Calculated properties

MgZnO2 (P-6m2), +0.8% uniaxial strain along [1-100] | rigid-ion Morse (force field) | average volume per atom 11.0 A^3/atom
P1 Pt4 Si1 (R-3m), on the lattice of Rh4SiP | r2SCAN | mean nearest-neighbor separation 2.388 Å | average distance from the Pt site to the atoms in its nearest-neighbour shell 2.554 Å